Compound  Symmetry  Case  Method  Remark  Electron effective mass [m_e]  measured
C<sub>28</sub>H<sub>10</sub>F<sub>8</sub>S<sub>4</sub>  P2<sub>1</sub>/c  -  rVV10  doubtful  3.40  -
Ga<sub>5</sub>NPAs<sub>3</sub>  Imm2  -  mBJ  -  0.13  -
Ba4SnGe3O12  P1  +2% biaxial strain in the (001) plane, other dimensions held  DFT-PBEsol  -  0.52  -
Sn<sub>2</sub>ZnSSe<sub>2</sub>  Cmc2<sub>1</sub>  -  DFT-r2SCAN  doubtful  0.30  -
cubic sodium tantalate  -  -  PBEsol+U  doubtful  0.39  -
CsTaCl<sub>6</sub> (cesium hexachlorotantalate)  R-3  -  DFT-r2SCAN  -  1.28  -
Ga<sub>2</sub>AlB<sub>2</sub>P<sub>5</sub>  R3m  -2% axial strain in the [0001] direction  DFT-PBEsol  -  0.43  -
Li2AlH5  P4/mmm  -  PBEsol+SOC  -  0.66  -
Bi<sub>3</sub>Se<sub>3</sub>O<sub>2</sub>  I4/mmm  -  GAM  -  0.19  -
Na<sub>5</sub>AuCl<sub>4</sub>  C2/m  -  WC  doubtful  0.54  -
K2Zn2STeSe  Cm  -  DFT-r2SCAN  doubtful  0.37  -
YTaO<sub>4</sub> (yttrium tantalate)  P-4m2  under 2.5 GPa pressure  DFT-r2SCAN  doubtful  0.73  -
LiNaTa<sub>2</sub>Se<sub>6</sub>  Amm2  -  DFT-PBEsol  -  0.68  -
alpha-lead(II) oxide  P4/nmm  +1% axial strain in the [100] direction  rVV10  -  0.30  -
B<sub>6</sub>NP<sub>5</sub>  Pmm2  (001) plane strained biaxially by +3%  DFT-r2SCAN  -  0.37  -
C4H15B11Br6Pb  P-1  -  r2SCAN+D3(BJ)  -  1.01  -
HP-Bi2O3  P31c  -  DFT-PBEsol  -  0.32  -
C<sub>6</sub>Cl<sub>4</sub>S<sub>4</sub>  P2<sub>1</sub>/c  +2.4% strain along [001], no Poisson relaxation  vdW-DF-cx  -  1.68  -
LaCN2Cl  P21/m  -3.6% biaxial strain in the (001) plane, other dimensions held  DFT-PBEsol  -  1.24  -
YScGaN<sub>3</sub>  Imm2  -  LDA (VWN)  -  0.35  -
Mo<sub>3</sub>S<sub>4</sub>Se<sub>2</sub>  Cm  -  OFR2  doubtful  0.65  -
SiH<sub>3</sub>F<sub>2</sub>NOS  P-1  under 0.5 GPa pressure  r2SCAN+rVV10+SOC  -  0.81  -
CdPb<sub>4</sub>Se<sub>5</sub>  I4/mmm  (110) plane strained biaxially by +1%  DFT-HSE06  -  0.22  -
SnSb<sub>2</sub>O<sub>6</sub>  P-31m  -  DFT (LDA)  -  0.36  -
cinnabar-type mercuric oxide  -  +2% strain along [11-20], no Poisson relaxation  r2SCAN+D3(BJ)  -  2.05  -
Na<sub>2</sub>ScBiSe<sub>2</sub>S<sub>2</sub>  P2/m  -  DFT-PBEsol  doubtful  0.71  -
CdSe (cadmium selenide)  R-3m  with the lattice vectors of CdTe  GLLB-SC  -  0.15  unstrained CdSe (P63mc): electron mass = 0.13 m_e (at Γ)
MgZnSn<sub>2</sub>O<sub>6</sub>  R3  -  DFT-PBEsol  -  0.24  -
Na2HCl  P4/mmm  -  DFT (LDA)  doubtful  0.45  -
Ag<sub>3</sub>AsO<sub>3</sub>  R3c  -  AM05  -  1.04  -
Rb<sub>3</sub>AlF<sub>6</sub>  I4/m  -  DFT-r2SCAN  -  0.50  -
CO2  C2221  -  MS-PBEl  -  1.91  -